Computed values

At the Stillinger-Weber (force field) level, Cd6S2Se3Te [Pm, No. 6] (uniaxial [001] strain of +0.8%) shows an energy relative to the unstrained structure of 0.506 meV per atom and a uniaxial tensile stress (negative in compression) of 0.717 GPa.
According to rev-vdW-DF2, Mg2N [R-3m, No. 166] has a V/N of 16.0 A^3/atom.
According to TASK, In3Pd2 [P-3m1, No. 164] (+2.4% equibiaxial strain in (0001)) has a calculated E_gap of 0.00 eV.
At the DFT-r2SCAN level, Ba2Bi2O7 [C2/m, No. 12] (-3.6% biaxial strain in (010), no Poisson relaxation) (remark: doubtful) shows a direction-averaged hole mass m_h (harmonic mean) of 1.888 m_e.
According to AM05, BaHfO8Sb2 [P-3m1, No. 164] (remark: doubtful: it includes the strain energy of another functional's geometry) has an E_f of -1.99 eV/atom.
According to rev-vdW-DF2, Bi3S3ScTe3 [Pm, No. 6] (remark: doubtful) has a direction-averaged hole mass m_h (harmonic mean) of 0.238 m_e.
At the DFT-r2SCAN level, Au2P4Pb3Zn2 [P-3m1, No. 164] shows a N(E) within ~0.4 eV of E_F of 0.179 states/eV per atom.
According to DFT-PBEsol, ordered MgZr0.5Ti0.5O3 [R3, No. 146] (+3% biaxial strain in (11-20), no Poisson relaxation) has a photon energy at which the absorption coefficient reaches 10 μm⁻¹ of 3.705 eV, a reflectance at 589 nm of 16.36 %, a RI at 589 nm of 2.358, a 589 nm extinction coefficient of 0.000, a RI at 193 nm of 2.169 and a 193 nm extinction coefficient of 1.321.